Ag2Br6Th (space group P-31m, no. 162); MACE-MPA-0+D3(BJ) (machine-learned potential); formation energy from the elements -1.37 eV atom⁻¹
MgV2F6 (space group C2/m); HSE06+D3(BJ) (remark: not the ground state); formation energy from the elements -3.19 eV atom⁻¹
As2B4PSb (space group R3m, no. 160); GGA-PBEsol; formation energy from the elements 0.05 eV atom⁻¹
AlMg2 (space group P6_3/mmc, no. 194); PBEsol+D3; formation energy from the elements 0.01 eV atom⁻¹